C6H10Cl2CuN14 in P2_1/c, no. 14 was studied in r2SCAN+rVV10 shifted to the HSE06 gap, where its refractive index at 589 nm (at 20° from c) equals 1.65, its refractive index at 589 nm (along b) equals 1.78 and its refractive index at 589 nm (at 21° from a) equals 1.91.

Nb2SiSe4 in P2_1/c, no. 14 was studied in r2SCAN+rVV10 shifted to the HSE06 gap, where its refractive index at 589 nm (nearly perpendicular to the ab plane) equals 3.22, its refractive index at 589 nm (along b) equals 4.23 and its refractive index at 589 nm (at 3° from a) equals 4.56.

AgBi2S3Cl in P2_1/m, no. 11 was studied in r2SCAN shifted to the HSE06 gap+SOC, where its refractive index at 589 nm (at 48° from c) equals 3.68, its refractive index at 589 nm (along b) equals 4.61 and its refractive index at 589 nm (at 35° from a) equals 4.63.

Within r2SCAN+rVV10 shifted to the HSE06 gap, thallium tin sulfide (Tl2SnS3) in C2/m, no. 12 is found to have a refractive index at 589 nm (at 32° from c) of 3.06, a refractive index at 589 nm (along b) of 3.21 and a refractive index at 589 nm (at 28° from a) of 3.26.